Calculated properties

Within r2SCAN, rhombohedral La₅Ir₂B₆ [R3̄m] is found to have a shear modulus of elasticity of 58 GPa and an elastic modulus (E) of 142 GPa.